Computed values

According to r2SCAN on HSE06 geometries, a Ca substitutional on Al (CaAl) in alpha-Al$_2$O$_3$ (space group R$\bar{3}$c) (charge 0, spin 1/2, about C1 symmetry, nucleus: Ca with 6 O at 2.08 to 2.31 Å, part of the defect, 2.15 Å from the atom with the most spin) (remark: the isotropic part lacks core polarization) has an isotropic ⁴³Ca hyperfine coupling a of -9.06 MHz and an axial ⁴³Ca hyperfine coupling b (A∥ = a + 2b) of -4.18 MHz.